r2SCAN+U gives monoclinic Na2NiPuO6 in P21/c, no. 14 a fully spin-polarised energy range at the top of the valence band of 0.39 eV and a conduction band edge splitting ΔE_c between spin channels of 1.30 eV. r2SCAN+U predicts that Ba2CeNbO6 in C2/m has a fully spin-polarised energy range at the top of the valence band of 3.09 eV and a conduction band edge splitting ΔE_c between spin channels of 0.06 eV. r2SCAN+U predicts that monoclinic Na2CaCuF6 in P21/c, no. 14 has a fully spin-polarised energy range at the top of the valence band of 0.54 eV and a conduction band edge splitting ΔE_c between spin channels of 2.61 eV. r2SCAN+U gives orthorhombic Ag3CuF8 in C222, no. 21 a fully spin-polarised energy range at the top of the valence band of 0.09 eV and a conduction band edge splitting ΔE_c between spin channels of 0.03 eV. r2SCAN+U gives alpha-VO(TeO3) a fully spin-polarised energy range at the top of the valence band of 1.24 eV and a conduction band edge splitting ΔE_c between spin channels of 0.65 eV. r2SCAN+U predicts that Fe17InO24 in Imm2 has a fully spin-polarised energy range at the top of the valence band of 0.91 eV and a conduction band edge splitting ΔE_c between spin channels of 0.71 eV. r²SCAN predicts that monoclinic K3ScCr2Se6 in C2/m, no. 12 has a fully spin-polarised energy range at the top of the valence band of 0.10 eV and a conduction band edge splitting ΔE_c between spin channels of 0.51 eV. r2SCAN+U gives PbMnNpO5 in P-1 a fully spin-polarised energy range at the top of the valence band of 1.04 eV and a conduction band edge splitting ΔE_c between spin channels of 0.47 eV. r2SCAN+rVV10 predicts that tetragonal BaUP2S8 in P42/mbc, no. 135 has a fully spin-polarised energy range at the top of the valence band of 0.66 eV and a conduction band edge splitting ΔE_c between spin channels of 0.88 eV. r2SCAN+rVV10 predicts that UH2Cl2 in R-3m has a fully spin-polarised energy range at the top of the valence band of 1.50 eV and a conduction band edge splitting ΔE_c between spin channels of 0.89 eV. r2SCAN+rVV10 gives triclinic C12H22Co5O14 in P-1, no. 2 a fully spin-polarised energy range at the top of the valence band of 0.09 eV and a conduction band edge splitting ΔE_c between spin channels of 0.01 eV. r2SCAN+rVV10 predicts that orthorhombic CrSbSe3 in Pnma, no. 62 has a fully spin-polarised energy range at the top of the valence band of 0.30 eV and a conduction band edge splitting ΔE_c between spin channels of 0.30 eV.